Computed values

compound; symmetry; case; functional; remark; result
step HCHO* → CH₂* + O* on DMBD-precovered Ru(0001) (1.3 DMBD/nm²); -; 1.59 nm² cell, dmbd: 2,3-dimethylbutadiene; r2SCAN+rVV10//rev-vdW-DF2; "the same calculation in rev-vdW-DF2 missed its lab check on clean surfaces' barriers; any barrier to entering the layer is left out"; energy of the transition state relative to the gas-phase reactant -0.69 eV
a-InGaZnO (In:Ga:Zn = 3:1:1); -; "O atom (bonded to 4 In; 2.47 Å from the defect) at an O vacancy holding one H (charge -1; as H on metal; the missing O was bonded to 3 In and 1 Ga; nearest metals Ga at 1.6 Å, In at 1.8 Å, In at 2.3 Å, In at 2.7 Å and In at 3.4 Å)"; r²SCAN; "such values missed their lab check; a learned potential made the glass; metals trap two of the electrons, and in HSE06 such forms are almost never as stable as charge +1"; "quadrupole coupling C_Q of ¹⁷O 2.81 MHz; field-gradient asymmetry η 0.34"
Al(CH3)2Cp adsorbed on Al-terminated Ni2Al3(10-11); -; -; r2SCAN+rVV10//rev-vdW-DF2; "the same calculation in rev-vdW-DF2 missed its lab check on binding energies; an adsorbate's ring lies on the surface, and has nearly left its metal"; "harmonic free energy of adsorption at 10 Pa (200 °C) -0.40 eV; harmonic free energy of adsorption at 10 Pa (300 °C) -0.07 eV; harmonic free energy of adsorption at 10 Pa (400 °C) 0.26 eV"
unfunctionalized MgO(100); -; ordered monolayer of the amine C10H6F17N (R-NH2 → RNH2*, R = 1H,1H,2H,2H-perfluorodecyl), Γ = 2.84 molecules nm⁻², 1/cell; optB88-vdW on rev-vdW-DF2 geometries; not checked against measurements; reaction energy per molecule (from the uncoated surface and the gas, negative if favourable) -1.95 eV
wurtzite ZnO(0001) sandwiched between short-circuited N-terminated WN(0001) electrodes; -; tFE = 8 cation layers, WN (NiAs type) strained to match the FE, single domain, abrupt metal/FE interfaces; r2SCAN+rVV10; "the same calculation in HSE06 missed its lab check; an electrode reconstructed; a band edge is near the Fermi level in r2SCAN+rVV10, so carriers may spill into the film"; "electron barrier (interface that the polarization points away from) 0.09 eV; electron barrier (interface that the polarization points toward) 0.43 eV; hole barrier (interface that the polarization points away from) 1.09 eV; hole barrier (interface that the polarization points toward) 0.75 eV"
AlN(101̄0) with every surface Al capped by one OH and every surface N by one H; -; reaction O-H* + ZnEt2 → O-ZnEt* + C2H6 (first ligand exchange), A_cell = 0.93 nm²; transition-state theory on rev-vdW-DF2//r2SCAN+rVV10; r2SCAN+rVV10 missed its lab check on barriers; "log10 of the rate constant of crossing the barrier in s⁻¹ (from the adsorbed state, 100 °C) 5.6; log10 of the rate constant of crossing the barrier in s⁻¹ (from the adsorbed state, 200 °C) 7.2; log10 of the rate constant of crossing the barrier in s⁻¹ (from the adsorbed state, 300 °C) 8.3; log10 of the rate constant of crossing the barrier in s⁻¹ (from the adsorbed state, 400 °C) 9.1"
cubic Sc2O3; Ia-3; Ti migration by the interstitial mechanism, path: the lowest for long-range travel, charge +2; GGA-PBEsol; "the supercell may bias an open shell's anisotropy; not checked against measurements"; "slope of the migration barrier with tensile biaxial strain in the (001) plane (minimum over orientations) -233 meV/%; slope of the migration barrier with tensile biaxial strain in the (001) plane (maximum over orientations) 102 meV/%; slope of the migration barrier with tensile strain under uniaxial stress along [110] (minimum over orientations) -188 meV/%; slope of the migration barrier with tensile strain under uniaxial stress along [110] (maximum over orientations) 96 meV/%"
the gas-phase ligand exchange MoH2(O)Cl2 + SiH4 → MoH3(O)Cl + SiH3Cl; -; -; PBE0-D3(BJ)//ωB97X-D3(BJ); not checked against measurements; reaction enthalpy at 298 K 3.9 kJ/mol